r2SCAN+rVV10//rev-vdW-DF2 gives the reaction Ru(tmm)(CO)3* → Ru(CO)3* + tmm* on Ru(0001) precovered with 3.1 tmm per nm² (1.59 nm² cell, tmm: trimethylenemethane) (remark: the same calculation in rev-vdW-DF2 missed its lab check on clean surfaces' barriers; only an estimate, as no saddle converged) an activation energy (Ea) relative to the adsorbed reactant state of 1.72 eV and a transition-state energy referenced to the vapour-phase reactant of 1.15 eV.

optB88-vdW//rev-vdW-DF2 gives the reaction (MeCp)* → cyclo[C(CH2)CHCHCHCH]* + H* on Rh(111) (remark: the same calculation in rev-vdW-DF2 missed its lab check) an activation energy (Ea) relative to the adsorbed reactant state of 0.47 eV.

RPBE//rev-vdW-DF2 gives the surface reaction Mo(C₂H₅)Cl₃_ads → MoCl₃_ads + C₂H₅_ads over Mo(110) (remark: a bond is so stretched that an adsorbate may be little more than its pieces; only an estimate, as no saddle converged) an activation energy (Ea) relative to the adsorbed reactant state of 0.29 eV.

r2SCAN+rVV10//rev-vdW-DF2 gives the splitting of adsorbed Ta(NH₂) into adsorbed Ta(NH) and one hydrogen adatom on the nitrogen-terminated (101̄1) plane of epsilon-phase TaN (remark: the same calculation in rev-vdW-DF2 missed its lab check) an activation energy (Ea) relative to the adsorbed reactant state of 1.01 eV.

RPBE//rev-vdW-DF2 gives SiCl₃N(CH₃)₂(ads) → SiCl₂N(CH₃)₂(ads) + Cl(ads) on C54-TiSi₂(131) (Si/Ti termination, a < b < c) (remark: the reactant is unbound in this method, so this means little) an activation energy (Ea) relative to the adsorbed reactant state of 0.39 eV.